Computed values

Pb6SSeTe4 (Cm) | GFN1-xTB (tight binding) | bulk modulus 74 GPa
PdTeSe (P-3m1) | r²SCAN+D3(BJ) | bulk modulus 68 GPa
Ta4Pd (Fmmm, No. 69) | MACE-MPA-0 (machine-learned potential) | bulk modulus 199 GPa
Co2PtNiN (P4/mmm, No. 123), under 10 GPa pressure | PBEsol | bulk modulus 304 GPa
Mg2Ta2O7 (C2/m, No. 12) | PBEsol | bulk modulus 109 GPa
C18H12AgS12 (P-1, No. 2) | rVV10 | bulk modulus 19 GPa
MnCo7 (P-6m2, No. 187) | MACE-MPA-0 (machine-learned potential) | bulk modulus 157 GPa
ScPt6Cd (P4/mmm, No. 123) | PBEsol | bulk modulus 225 GPa
Ti3MoGe2 (P-3m1, No. 164) | PET-OMat-S (machine-learned potential) | bulk modulus 154 GPa
VFeAs2 (Pmc2_1, No. 26) | PBEsol | bulk modulus 162 GPa
Ti2SSeTe2 (R3m, No. 160) | rVV10 | bulk modulus 37 GPa
Sc3HfCo4 (Pmmm, No. 47) | MACE-MPA-0 (machine-learned potential) | bulk modulus 126 GPa